Computed values

Within PBEsol on HSE06 geometries, N on O's site next to a vacancy of O in monoclinic HfO2 [P21/c] (charge 0, spin 1/2, on the O site with 4 Hf at a mean 2.20 Å and the O site with 3 Hf at a mean 2.08 Å, about C1 symmetry, nucleus: O with 3 Hf at 2.05 to 2.12 Å, 3.62 Å from the atom with the most spin) is found to have an isotropic ¹⁷O hyperfine constant A_iso of -10.0 MHz, an anisotropic ¹⁷O hyperfine coupling constant b (A∥ = a + 2b) of -2.70 MHz, a ¹⁷O quadrupole coupling constant of 0.73 MHz and an atomic spin population (Voronoi partitioning) of 0.043 electrons. Within r2SCAN + transition-state theory, an O vacancy holding two H in amorphous Ga-Zn oxide (Ga:Zn = 5:1) (mean across sites) (remark: a learned potential made the glass; not checked against measurements) is found to have a log10 of the jump rate in Hz at 100 °C, lowest-barrier H hop between metal neighbours, charge state 0 of 0.8, a log10 of the jump rate in Hz at 250 °C, lowest-barrier H hop between metal neighbours, charge state 0 of 4.3 and a log10 of the jump rate in Hz at 400 °C, lowest-barrier H hop between metal neighbours, charge state 0 of 6.2. Cl substituting for Ru at the metastable form of the coincidence interface of RuAl(110) with O-terminated α-quartz SiO2(0001) (substituting on the most compressed Ru site, one solute atom per 1.26 nm², matched at 10:6 surface cells, rotated by 0°, SiO2 strained by 1.1% and -1%) was studied in r²SCAN (remark: not checked against measurements; an idealized interface, with no sites tried inside the SiO2; the partner has distorted; the clean interface may be only metastable; a lower, rearranged form isn't counted; the host has moments that may be an artifact; the interface was relaxed in a higher electronic state; the solute relaxes over 1 Å off that site), where its E_seg vs. substitutional solute in bulk RuAl (E_seg < 0: segregation favored) equals -2.39 eV. A Zn atom (neighbours O at 1.93, 1.96, 1.99 and 2.08 Å; nearest metal Ga at 2.87 Å; 2.43 Å from the defect) at interstitial H (charge +1; as a hydroxyl; nearest metals Zn at 2.4 Å, In at 2.6 Å, In at 2.7 Å, Zn at 2.8 Å and Ga at 2.9 Å) in amorphous InGaZnO_x (In/Ga/Zn molar ratio 2/2/1) was studied in LAK on r2SCAN geometries (remark: such values missed their lab check; a learned potential made the glass), where its ⁶⁷Zn quadrupolar coupling constant C_Q equals 19.6 MHz and its EFG asymmetry parameter η equals 0.64. Within r2SCAN+rVV10, SiMe3Cl adsorbed on hydroxylated α-Al2O3(0001), with 15.3 bridging OH per nm² (coverage 0.73 per nm², intact) (remark: not checked against measurements) is found to have an E_slab+ads − E_slab − E_ads,free of -0.54 eV. (111) cleavage through a layer of substitutional Mg on Rh sites in Rh [Fm-3m] (Γ_Mg = 4.0 nm⁻² (1 per 4 primitive 2D cells), cell charge q = 0, cleaved between atomic planes spaced by 2.19 Å) was studied in r²SCAN, where its maximum local magnetic moment at large rigid separation equals 0.39 μ_B. one Mo atom on free-standing monolayer 1H-WSe2 with O in place of one Se of the upper face was studied in RPBE on r2SCAN+rVV10 geometries (remark: not checked against measurements; assumes that the spin changes freely; a lower state that displaces an atom of the sheet isn't counted), where its penetration barrier through the sheet from the most stable site equals 1.58 eV. An In atom (with a share of the trapped electrons; neighbours O at 2.04, 2.19 and 2.22 Å; nearest metal Ga at 2.63 Å; 2.53 Å from the defect) at an O vacancy holding one H (charge -1; as H on metal; the missing O was bonded to 1 In and 3 Ga; nearest metals Ga at 2.0 Å, Ga at 2.2 Å, Ga at 2.5 Å, In at 2.5 Å and In at 2.9 Å) in InGaZnO4 with an amorphous structure was studied in r²SCAN (remark: such values missed their lab check, which had only other elements; a learned potential made the glass; metals trap two of the electrons, and in HSE06 such forms are almost never as stable as charge +1), where its indium-115 quadrupolar coupling C_Q equals -338 MHz and its EFG asymmetry parameter η equals 0.47. Within r2SCAN-D4//ωB97X-D3(BJ), the gas-phase dissociative ionization e⁻ + TaMeCl → TaMe + Cl⁺ + 2 e⁻ (remark: not checked against measurements; a ground state's spin is unsure) is found to have a thermodynamic threshold (T = 0 K) of 18.17 eV. Ru(CH3NC(CH3)NCH2)/RuAl(100) (Al-terminated) was studied in optB88-vdW//rev-vdW-DF2 (remark: the same calculation in rev-vdW-DF2 missed its lab check), where its formation energy taking Ru(s), CH4(g), NH3(g) and H2(g) as the reference states equals 3.86 eV. Sn on Si's site next to interstitial F in diamond cubic Si [Fd-3m] (charge 0, spin 1/2, about Cs symmetry, nucleus: Si with 4 Si at 2.33 to 2.36 Å, 5.44 Å from the atom with the most spin) was studied in HSE06 (remark: this charge is never the stable one; probably depends on the cell's size; the isotropic part lacks core polarization), where its isotropic hyperfine constant a(²⁹Si) equals -33.6 MHz and its silicon-29 dipolar hyperfine coupling constant (A∥ − A_iso)/2 equals -1.52 MHz. Within r2SCAN with semicore states, the 102 O atoms in amorphous InGaZnO_x (In/Ga/Zn molar ratio 1/4/1) (non-defective cell, melt-quench realization 2) (remark: such values missed their lab check; a learned potential made the glass) is found to have a mean absolute ¹⁷O quadrupolar coupling constant C_Q over all sites of 4.47 MHz, a magnitude of the ¹⁷O quadrupole coupling constant C_Q averaged over the 74 atoms with 3 metal nearest neighbors of 5.02 MHz and a magnitude of the ¹⁷O quadrupole coupling constant C_Q averaged over the 27 atoms with 4 metal nearest neighbors of 2.95 MHz. Within RPBE//r2SCAN+rVV10, the etch step *Mo + *Cl → MoCl(g) (the Mo is an adatom, and takes Cl from the terrace) on Mo(110) with 0.9×10¹⁴ Cl/cm² on its terrace (1.12 nm² surface cell) (remark: not checked against measurements; a higher saddle may lie on the way; the open-shell product is less sure) is found to have an overall activation barrier including product desorption (maximum energy increase from any state to a subsequent one) of 4.73 eV. the gas-phase dissociation VO(OiPr)2 → VO(OiPr) + OiPr was studied in r2SCAN-D4//ωB97X-D3(BJ) (remark: not checked against measurements), where its bond dissociation energy (BDE) at 0 K equals 4.72 eV. An O atom (in C6H20HfN3O3Sn; bonded to H and Sn; accepting an H bond from O) of the adsorbed product of the step Sn-O-H* + Hf(NMe2)4 → Sn-O-Hf(NMe2)3* + HNMe2 (earlier: SnCl4 binds at O-H and loses Cl as HCl, then H2O replaces the grafted group's Cl with OH, releasing HCl (three times)) on (101) surface of α-cristobalite SiO2 with a single-silanol density of 4.9 nm⁻² (adsorbate coverage of 0.61 per nm²) was studied in HSE06 ΔSCF on r2SCAN+rVV10 geometries (remark: not checked against measurements; the product may have lower forms), where its O 1s BE shift from O with 2 bonded H neighbors in H2O vapor equals -2.21 eV. Within r2SCAN+rVV10, monoclinic P21/c ZrO2 doped with 6.25% Sn on the cation sites (zero external stress, random alloy modelled by one Zr30Sn2O64 SQS) is found to have a mean static dielectric constant at fixed strain of 19.5, a smallest eigenvalue of the static εr tensor at zero strain change of 16.0, a middle principal static relative permittivity at fixed strain of 20.5 and a highest principal static k value at fixed strain of 22.2. Within PBE0-D3(BJ)//ωB97X-D3(BJ), electron-impact dissociative attachment of RhH(CO) gas forming Rh(CO) and H⁻ (remark: not checked against measurements) is found to have a thermodynamic threshold (T = 0 K) of 2.12 eV. Ge on the N site in 2H-AlN (charge +2, spin 3/2, about C3v symmetry, nucleus: Al with 4 N at 1.85 to 1.94 Å and 1 Al at 2.61 Å, 4.63 Å from the atom with the most spin, mean of 3 alike) was studied in HSE06 (remark: the sign means little, as η is near 1), where its ²⁷Al quadrupolar coupling constant equals -7.88 MHz and its EFG asymmetry parameter η equals 0.93. the gas-phase ion-pair formation e⁻ + ZnMePh → ZnPh⁺ + CH3⁻ + e⁻ was studied in PBE0-D3(BJ)//ωB97X-D3(BJ) (remark: not checked against measurements), where its thermodynamic threshold (T = 0 K) equals 10.22 eV. the reaction Mo((CH3)3CN)2(N(CH3)2)2* → Mo((CH3)3CN)2(CH3NCH2)(N(CH3)2)* + H* on Si-terminated hexagonal MoSi2(10-11) was studied in RPBE//rev-vdW-DF2 (remark: further bonds break past the saddle), where its transition-state energy referenced to the vapor-phase reactant equals 2.22 eV. Within r2SCAN+rVV10, the 180° domain wall on (10-10) in wurtzite Al0.583Mg0.278Ta0.139N (the zigzag inversion boundary IDB*, one random arrangement of 216 sites) is found to have an Al mean bond length (domain interior) of 1.907 Å, a Mg mean bond length (domain interior) of 2.066 Å, a Ta mean bond length (domain interior) of 1.961 Å, a ⟨d(Al)⟩ at the DW of 1.903 Å, a ⟨d(Mg)⟩ at the DW of 2.070 Å and a ⟨d(Ta)⟩ at the DW of 1.992 Å. Within r2SCAN with semicore states, a Zn atom (bonded to 4 O at 1.89 to 2.11 Å) in non-crystalline In-Zn oxide of metal composition In:Zn = 1:3 (non-defective cell, melt-quench realization 2) (remark: such values missed their lab check; a learned potential made the glass) is found to have a ⁶⁷Zn quadrupolar coupling constant C_Q of 27.7 MHz. A Si dangling bond (backed by three Si, a centre of the Pb family) near the interface of SiO2 on fully strained Si0.75Ge0.25(110) (a∥ = a_Si) (0.9 Å into the Si0.75Ge0.25 from interface 1, total charge 0, reaction: Si• + H2 → Si-H + H) was studied in HISS (remark: one path at one site in one model; the released atom ends up bonded, not free; the reactants have a lower arrangement; the products have a lower arrangement; the same calculation in HSE06 missed its lab check), where its energy of reaction (final minus initial state) equals 0.16 eV. Within LC-ωPBE-D3(BJ)/SMD//B3LYP-D4, the aqueous cleavage of the Si-N bond of Si(OH)3-NH2 (a cluster model of silicon nitride) by NH2O⁻ (3 further explicit waters, etchant at 1 mol/L, associative path) (remark: this method missed its lab check) is found to have a complexation free energy at 25 °C (reactant complex minus separated reactants) of -18.6 kJ/mol, a relative Gibbs energy of TS1 (Si-O formation, 25 °C, separated reactants taken as zero) of 20.7 kJ/mol, a relative free energy ΔG of the adduct IM1 at 25 °C (separated reactants taken as zero) of 11.6 kJ/mol, a ΔG‡(TS2, H transfer) measured from the separated reactants at 25 °C of 24.2 kJ/mol, a relative free energy at 25 °C of the adduct formed as the second intermediate, with the sum of the isolated reactants set to zero of 4.7 kJ/mol and a Gibbs free energy of TS3 (H transfer) relative to the separated reactants at 25 °C of 5.9 kJ/mol.